Calculated properties

r2SCAN on HSE06 geometries run on monoclinic HfO₂, Y(Hf)-Hᵢ, charge +1, spin 1/2, about C1 symmetry, nucleus: Hf with 7 O at 2.06 to 2.19 Å, 2.17 Å from the atom with the most spin (remark: the isotropic part lacks core polarization) finished: isotropic ¹⁷⁷Hf hyperfine coupling a = -16.1 MHz, axial ¹⁷⁷Hf hyperfine coupling b (A∥ = a + 2b) = -0.50 MHz